{"compound": "rhodium molybdenum oxide RhMoO₄", "space_group": "I4₁md", "method": "r2SCAN+U", "⟨V_Bader⟩(Rh) [Å^3]": 11.5, "⟨V_Bader⟩(Mo) [Å^3]": 9.7, "⟨V_Bader⟩(O) [Å^3]": 11.1}